Simulation summary

With PBEsol ΔSCF on r2SCAN+rVV10 geometries, we obtain for a Si atom (in CH3Cl2Si; bonded to C and 2 Cl, and to O of the surface) of reacted SiMeCl3 (split into CH3Cl2Si (on O) and Cl (on Hf)) on amorphous HfO2 with 6.7 OH per nm² (coverage 0.84 per nm²) (remark: its lab check passed, but had no case like this; one small patch, and a learned potential made the glass; other products may be lower) a core-level Si 2p3/2 binding energy (from the vacuum level of the adsorbate-free surface, calibrated to one measured line) of 107.10 eV.

With r2SCAN ΔSCF on r2SCAN+rVV10 geometries, we obtain for a Si atom (in Cl2HO3Si; bonded to O and 2 Cl, and to O of the surface) of the adsorbed product of the step O-SiHCl2* + O3 → O-SiCl2(OOOH)* (earlier: SiHCl3 binds at O-H and loses Cl as HCl) on α-cristobalite SiO2(101) surface with 4.9 single silanol groups per nm² (surface concentration Γ = 0.61 nm⁻²) (remark: its lab check passed, but had no case like this; the product may have lower forms) a core-level Si 2p3/2 binding energy (from the vacuum level of the adsorbate-free surface, calibrated to one measured line) of 109.14 eV, a core-level Si 2p3/2 binding-energy shift (relative to the substrate's own line) of 0.50 eV, an initial-state part of the Si 2p3/2 shift (relative to the substrate's own line) of 0.76 eV and a final-state (screening) part of the Si 2p3/2 shift (relative to the substrate's own line) of -0.26 eV.

Calculations on a surface Si atom (bonded to 3 Si, and to F of the adsorbate; 0.3 Å above the adsorbate-free surface's top heavy atom) beside reacted HF (split into F (on Si) and H (on Si)) on clean Si(111) 2×2, adatom/rest-atom reconstructed (surface concentration Γ = 0.65 nm⁻²) with r2SCAN ΔSCF on r2SCAN+rVV10 geometries (remark: the real surface's full reconstruction is left out; other products may be lower) yield a core-level Si 2p3/2 binding energy (from the vacuum level of the adsorbate-free surface, calibrated to one measured line) of 105.58 eV, a core-level Si 2p3/2 binding-energy shift (relative to the substrate's own line) of 1.50 eV, an initial-state part of the Si 2p3/2 shift (relative to the substrate's own line) of 1.35 eV and a final-state (screening) part of the Si 2p3/2 shift (relative to the substrate's own line) of 0.15 eV.

With RPBE ΔSCF on r2SCAN+rVV10 geometries, we obtain for a Si atom (bonded to Cl and Si, and to Al of the surface) of intact adsorbed Si2Cl6 on bare Al(111) (coverage 0.91 per nm²) (remark: its lab check passed, but had no case like this; partly dissociated, with a bond stretched by over 18%; at best metastable, as a reacted form is lower) a core-level Si 2p3/2 binding energy (from the Fermi level, calibrated to one measured line) of 101.03 eV.